Computed values

An In atom (bonded to 6 O at 2.08 to 2.40 Å) in amorphous In-Ga-Zn-O (In:Ga:Zn = 2:1:2) (pristine, quenched model 1) was studied in r²SCAN (remark: such values missed their lab check, which had only other elements; a learned potential made the glass), where its C_Q(¹¹⁵In) equals 238 MHz and its EFG asymmetry parameter η equals 0.21.

one Si atom replacing Ti in the TiN(111)/o-Hf0.5Zr0.5O2/TiN(111) structure with 5.6 added O per nm² (electrode plane in contact with the oxide, interface 1, first shell of 3 N + 3 O, defect coverage 6.3×10¹³ cm⁻²) was studied in LAK (remark: one site in one model; the oxide holds a little charge at the Fermi level; only its sign was checked against measurements), where its electron Schottky barrier shift (positive if the effective work function rises) equals -0.04 eV.

Within HSE06 ΔSCF on r2SCAN+rVV10 geometries, a Mg atom (bonded to 5 O of the surface) of the adsorbed product of the step O-H* + O-Mg(C5H5)* → (O)2Mg* + CpH (earlier: MgCp2 binds at O-H and loses Cp as CpH) on InGaZnO4 (amorphous, 6.9 surface OH per nm²) (0.86 nm⁻² coverage) (remark: its lab check passed, but had no case like this; one small patch, and a learned potential made the glass; the surface is metastable, as it has a lower form; its calibration, in a metal, may not carry over; the product may have lower forms) is found to have a Mg 2p3/2 binding energy (referenced to the vacuum level of the adsorbate-free surface, calibrated to one measured line) of 55.33 eV.

Within RPBE ΔSCF on r2SCAN+rVV10 geometries, a C atom (in C8H13Pt; bonded to 3 H and Pt; one of 2 alike) of the adsorbed product of the step Pt(MeCp)Me3 → Pt(MeCp)Me2* + Me* on pristine iridium (111) substrate (0.98 nm⁻² coverage) (remark: its lab check passed, but had no case like this; the product may have lower forms) is found to have a binding energy of the C 1s photoemission line (zero at the Fermi level, calibrated using one measured line) of 283.11 eV.